DFT results

| Formula | Symmetry | System | Theory | Remark | Conduction-band effective mass [m_e] | observed |
|---|---|---|---|---|---|---|
| Pb2ZrTiO6 | Pmm2 | - | PBEsol | doubtful | 1.00 | - |
| CuPt-ordered Ga0.5Al0.5As | - | ε_[0001] = -0.75%, uniaxial | r²SCAN | - | 0.09 | - |
| ordered Hg0.25Zn0.75S0.5Se0.5 | Amm2 | (010)-plane biaxial strain: +2% | GLLB-SC | - | 0.11 | - |
| CaBi2SnO6 | R-3 | -1.5% biaxial strain in the (0001) plane | AM05 | - | 0.54 | - |
| ScIn2AlO6 | Cm | (010)-plane biaxial strain: +2% | r2SCAN+D3(BJ) | - | 0.34 | - |
| TiSnS4 | P3m1 | - | PBE+D3(BJ) | - | 0.78 | - |
| ordered Mg0.25Cd0.75S | R3m | uniaxial strain ∥ [0001]: +2.4%, transverse dimensions constant | PBE | - | 0.16 | - |
| Ag2BaMgP2O8 | P-3m1 | - | PBEsol | - | 0.42 | - |
| ordered Sr0.5Ca0.5HfO3 | I-42m | in the SrCaTi2O6 lattice | r²SCAN | - | 0.86 | - |
| Li2Be2GeS | P4mm | - | LDA | doubtful | 0.52 | - |
| BaLaBiCl8 | C2 | ε_[010] = -1%, uniaxial | vdW-DF-C09 | - | 1.01 | - |
| cubic perovskite RbCdF3 | - | shear strain of +1.5% between the [001] and [110] directions | PBE+SOC | - | 0.43 | - |
| SnGeSe2 | Pmn21 | +1.6% biaxial strain in the (010) plane, other dimensions held | WC | - | 0.28 | - |
| Pb2OF5 | C2/m | - | PBEsol | - | 0.47 | - |
| cubic Cs3AlF6 | - | - | PBEsol | - | 0.43 | - |
| In2TeS | Fdd2 | - | PBE | - | 0.50 | - |
| Sc2Ge2O7 | C2/c | on the lattice of Ga2Ge2O7 | PBE | - | 0.61 | - |
| ordered Hf0.5Zr0.5O2 | Pc | - | LDA | - | 1.90 | - |
| Si3GeO8 | R-3 | +1.5% biaxial strain in the (0001) plane | rev-vdW-DF2 | - | 0.36 | - |
| Y2Sc2InN5 | R3m | - | PBEsol | - | 0.33 | - |
| B1 BaSe | - | ε_[111] = +3.6%, uniaxial | RPBE | - | 0.42 | - |
| Nb2O5 | Cmmm | ε_[001] = -1%, uniaxial | PBE | doubtful | 0.37 | unstrained Nb2O5 (phase not stated): electron mass = 3 m_e (density-of-states) |
| HfZr2O6 | C2 | uniaxial strain ∥ [100]: +2.4%, transverse dimensions constant | r2SCAN+rVV10 | - | 0.63 | - |
| Ta3VO10 | Pm | - | PBE | doubtful | 2.87 | - |